{"formula": "amorphous indium gallium zinc oxide with an atomic ratio of In:Ga:Zn = 3:1:1", "case": "14 Zn atoms, sample 8, generated by quenching, no defect introduced", "xc": "LAK on r2SCAN geometries", "remark": "such values missed their lab check; a learned potential made the glass", "avg. ⁶⁷Zn QCC magnitude (C_Q, all sites) [MHz]": 22.7, "average absolute nuclear quadrupole coupling constant (C_Q) of ⁶⁷Zn for the 9 sites with 4-fold oxygen coordination [MHz]": 23.1, "average absolute nuclear quadrupole coupling constant (C_Q) of ⁶⁷Zn for the 3 sites with 5-fold oxygen coordination [MHz]": 14.3}
{"formula": "amorphous indium gallium zinc oxide with an atomic ratio of In:Ga:Zn = 1:1:2", "case": "36 Zn atoms, sample 7, generated by quenching, no defect introduced", "xc": "r2SCAN with semicore states", "remark": "such values missed their lab check; a learned potential made the glass", "avg. ⁶⁷Zn QCC magnitude (C_Q, all sites) [MHz]": 25.7, "average absolute nuclear quadrupole coupling constant (C_Q) of ⁶⁷Zn for the 33 sites with 4-fold oxygen coordination [MHz]": 25.3}